{"compound": "hydrogenated amorphous silicon carbonitride (SiCN:H) with 21% H (modelled as Si46N32C26H28)", "system": "reaction Si-N + HCl → Si-Cl + H-N of one molecule with one Si-N bond, at one 1.73 Å bond picked as typical, with the attacked Si bonded to 2 N and 2 C, and the leaving N to 3 Si at angles of 121° and 122° to the bond, before the molecule comes", "method": "r2SCAN+rVV10", "remark": "the glass is a bond-switching model", "net charge on the attacked Si by Bader partitioning [e]": 2.95, "leaving N Bader charge [e]": -2.30}
{"compound": "gas-phase protolysis Hf(N(CH3)2)3Cp + N2H4 → Hf(N(CH3)2)3(NH2NH) + CpH", "method": "r2SCAN-D4//ωB97X-D3(BJ)", "remark": "the same calculation in ωB97M-V missed its lab check on transition metals' reaction enthalpies", "ΔHr(T = 298 K) [kJ/mol]": 49.9}
{"compound": "Er-substituted Pbca HfO2 (antipolar orthorhombic), Er/(all cations) = 6.25%, compensating O vacancy site fraction = 1.56%", "system": "-2% biaxial strain relative to the polar phase's (111) plane, lowest-energy orientation for this phase, one Hf30Er2O63 SQS cell", "method": "LDA", "remark": "not checked against measurements", "film energy relative to the polar orthorhombic phase (Pca2_1) film [meV per formula unit]": -12.2}
{"compound": "one Ta adatom on strained Cu(111) (εxx = εyy = +3%)", "method": "transition-state theory on r2SCAN+rVV10", "remark": "not checked against measurements; only a scale, as the barrier is under 3 kT", "jump rate per path along the easiest diffusion direction at 25 °C [s⁻¹]": 3.1e+11, "jump rate per path along the easiest diffusion direction at 100 °C [s⁻¹]": 4.6e+11, "jump rate per path along the easiest diffusion direction at 250 °C [s⁻¹]": 7.3e+11, "jump rate per path along the easiest diffusion direction at 400 °C [s⁻¹]": 9.3e+11}
{"compound": "gas-phase oxidative addition of HCl to Pt(CH2CHCH2)2 to form PtH(CH2CHCH2)2Cl", "method": "ωB97X-D3(BJ)", "Hirshfeld charge of Pt in the first reactant [e]": 0.27, "length of the reacting Cl–H bond in the second reactant [Å]": 1.28, "Cl–H Mayer bond order in the second reactant (reacting bond)": 0.99, "Hirshfeld partial charge on the Cl atom of the second reactant [e]": -0.13}
{"compound": "an extra Ni atom in amorphous TiO2", "system": "charge +2, mean over cells' lowest sites", "method": "r²SCAN", "remark": "a learned potential made the glass", "Ni Bader charge [e]": 1.33, "total magnetic moment [μ_B]": 2}
{"compound": "4H-SiC", "system": "Rh-on-Si substitution, 4H polytype, charge -1, spin 1, on the hexagonal site of Si, about Cs symmetry, nucleus: C with 4 Si at 1.87 to 1.89 Å, 4.77 Å from the atom with the most spin, mean of 4 alike", "method": "DD-PBE0 on HSE06 geometries", "remark": "the ground state is unsure", "isotropic HFCC for ¹³C [MHz]": 7.36, "b(¹³C) (where A∥ = a + 2b) [MHz]": 0.89, "atomic spin population (Voronoi partitioning) [electrons]": 0.017}
{"compound": "elementary step MoO2F2* → MoO2F* + F* on B-covered Mo(110) with 23.2 preadsorbed B atoms per nm²", "system": "lateral cell area: 1.12 nm²", "method": "harmonic transition-state theory on RPBE//rev-vdW-DF2", "remark": "the barrier may be far too high, as the path may not begin at the reactant's lowest pose; the barrier may be far too high, as the top wasn't joined to the reactant; no saddle, as the path falls straight to the products; may be too fast, as any rise to the separated fragments isn't counted", "log10 k_fwd (s⁻¹) at 200 °C": 7.8, "log10 k_fwd (s⁻¹) at 300 °C": 8.6, "log10 k_fwd (s⁻¹) at 400 °C": 9.2, "log10 of the reactive uptake coefficient per gas-surface collision at T = 300 °C": -3.4}
{"compound": "a (001) superlattice of perovskite BaTiO3 and BaZrO3", "system": "2 and 2 cation planes in turn, stress-free, space group Pnc2, pseudocubic axes a ≤ b, single domain at 0 K and fixed strain", "method": "r2SCAN+rVV10 with PBEsol's Born charges and ε∞", "remark": "this method missed its lab check; the cell is polar, so this may be a frozen ferroelectric's response", "relative permittivity perpendicular to the layers, evaluated between ±1 MV/cm": 54.7, "out-of-plane ΔP at E = 1 MV/cm [μC/cm²]": 4.76, "energy storage density (ESD) for a cross-plane field of 1 MV/cm [J/cm³]": 2.39}
{"compound": "NH2 adsorbed on bare C(100)-(2×1), symmetric-dimer reconstruction", "system": "coverage 0.99 × 10¹⁴ cm⁻², molecular state", "method": "r2SCAN+rVV10", "shortest N-C bond length between adsorbate and surface [Å]": 1.44, "largest change in N-H bond length on adsorption [Å]": -0.012}
{"compound": "amorphous InGaZnO4 generated with a cooling rate of 270 K/ps", "system": "In atom (neighbours O at 2.05, 2.06, 2.10, 2.21 and 2.22 Å; nearest metal Ga at 3.30 Å; 6.01 Å from the defect) at an O vacancy holding one H (charge 0; as H on metal; the missing O was bonded to 2 In and 1 Ga; nearest metals In at 2.0 Å, In at 2.1 Å, Ga at 2.2 Å, Ga at 3.4 Å and In at 3.5 Å)", "method": "LAK on r2SCAN geometries", "remark": "not checked against measurements; a learned potential made the glass; the structure isn't a minimum in HSE06; the isotropic part lacks core polarization; this form is never the stable one in HSE06", "isotropic part of the ¹¹⁵In hyperfine tensor [MHz]": 23.8, "¹¹⁵In A-tensor principal value (smallest by absolute value) [MHz]": 20.6, "principal value of A(¹¹⁵In) with the second-largest magnitude [MHz]": 21.4, "largest-magnitude principal value of the ¹¹⁵In hyperfine tensor [MHz]": 29.5}
{"compound": "IrSi", "space_group": "Pnma", "system": "free-standing 3.14 nm thick (001) film, 40 atomic layers, both faces Si-terminated and cut 0.89 Å above the next Ir layer, 300 K, current along [010]", "method": "PBEsol on rescaled r2SCAN geometries", "remark": "not checked against measurements", "width-normalized ballistic conductance [G₀/nm]": 26.8, "conductance per unit cross-section in the ballistic limit [×10¹⁵ S/m²]": 0.664, "ballistic conductance per area normalized to the bulk value": 0.958, "conductivity ratio σ/σ_bulk assuming equal, constant relaxation times": 0.837}